Simulation summary

Ba1 N2 Si1 (I$\bar{4}$2d, #122), +2.4% biaxial strain in the (110) plane, other dimensions held / PET-OMat-S (machine-learned potential) / lowest zone-centre optic mode frequency (negative when imaginary): 87.90 cm⁻¹